When the (110) surface of Sc2PtSn (P4/mmm) (9.3 Å film) is calculated with vdW-DF, the work function is 3.3 eV.